DFT results

KCu$_{3}$Te$_{3}$ (space group Fmmm) was studied in r²SCAN+rVV10, where its enthalpy of formation equals -0.37 eV atom⁻¹.

Within r²SCAN, LiNb$_{2}$Ir$_{2}$Ga$_{2}$ (space group P$\bar{4}$m2) is found to have a V/N of 16.0 A^3/atom.

Within a learned potential, NaFeIr$_{2}$O$_{8}$ (space group P2/c) (pair: Fe Na) is found to have a minimum MLIP antisite pair formation energy (cells relaxed with the MLIP, not with DFT) of 1.48 eV and an energy above the parent crystal of the most favorable other chemical ordering, from a machine-learning interatomic potential in cells optimized by it and not by DFT (smallest cells, or any if clearly below the parent) of 20 meV/atom.

Li$_{2}$ZnTiO$_{4}$ (space group P4/nmm) was studied in r²SCAN, where its magnetic moment per atom equals 0.00 Bohr magnetons per atom.

SrTiO$_{3}$ (space group R$\bar{3}$c) was studied in r²SCAN, where its energy above the convex hull of competing phases equals -47 meV/atom.

ZrIBr (space group R3m) was studied in HSE, where its calculated band gap equals 1.03 eV.

cubic antiperovskite Ni$_{3}$InC was studied in r²SCAN, where its V/N equals 11.3 A^3/atom.

Within an optimally tuned hybrid (PBE-based), LiSbO$_{3}$ (space group R$\bar{3}$) is found to have a tuned short-range exact-exchange mixing parameter of 25.6 % and a Wannier function spread (tuning orbital) of 0.90 Å².

Sr2SiS4 (space group Fd-3m) was studied in r²SCAN, where its magnetic moment per atom equals 0.00 Bohr magnetons per atom.

Within HSEsol, RbCdP (space group P4/nmm) is found to have a calculated band gap of 1.15 eV.

MnPtSe$_{3}$ (space group C2/m) was studied in r²SCAN+rVV10, where its enthalpy of formation equals -0.44 eV atom⁻¹.

Experimentally, Ba2EuSbO6 (Fm-3m) has a density of 6.996 g/cm³. Ba2EuSbO6 (space group R-3) was studied in r²SCAN, where its density equals 6.95 g/cm^3, its energy above the convex hull of competing phases equals -97 meV/atom and its cohesive energy per atom equals 5.33 eV atom⁻¹.

Li$_{7}$Fe$_{9}$O$_{16}$ (space group P1) was studied in r²SCAN+U, where its density equals 3.73 g/cm^3 and its energy above the convex hull of competing phases equals 25 meV/atom.

Ac$_{2}$MgO$_{4}$ (space group Cmce) was studied in HSE, where its magnetic moment per atom equals 0.00 Bohr magnetons per atom.

Within r²SCAN, K$_{3}$MnO$_{3}$ (space group P$\bar{1}$) is found to have a site magnetic moment (max.) of 2.97 μB, a spontaneous magnetization of 0.00 T and a magnetic energy difference ΔE = E$_{other}$ − E$_{FM}$ (lowest-energy other order) of -45 meV per magnetic atom.

Ni$_{3}$O$_{2}$(BO$_{3}$) (space group P2/m) was studied in r²SCAN+U, where its density equals 5.40 g/cm^3, its energy above the convex hull of competing phases equals -29 meV/atom and its Fermi-level density of states equals 0.26 per eV per atom.

KCuF$_{4}$ (space group P4/mbm) was studied in r²SCAN+rVV10, where its enthalpy of formation equals -2.23 eV atom⁻¹.

Within r²SCAN, MnNa2H2O (space group Cc) is found to have a site magnetic moment (max.) of 3.51 μB, a spontaneous magnetization of 0.00 T and a magnetic energy difference ΔE = E$_{other}$ − E$_{FM}$ (lowest-energy other order) of -234.1 meV per magnetic atom.

Mg$_{3}$SbAs (space group C2/c) was studied in r²SCAN+rVV10, where its calculated band gap equals 1.02 eV.

Nb$_{2}$I$_{3}$Br$_{5}$ (space group Cm) was studied in r²SCAN+rVV10, where its magnetic moment per atom equals 0.00 Bohr magnetons per atom.

Ni7B3 (space group P63mc) was studied in GGA-PBEsol, where its magnetic moment per atom equals 0.00 Bohr magnetons per atom.

IrZnSr2O6 (space group I4/m) was studied in r²SCAN, where its V/N equals 12.4 A^3/atom.

AgGaSi$_{2}$P$_{4}$ (space group Pm) was studied in HSEsol, where its calculated band gap equals 0.00 eV.

C$_{6}$P$_{2}$O$_{5}$ (space group P321) was studied in r²SCAN+rVV10, where its enthalpy of formation equals -1.06 eV atom⁻¹.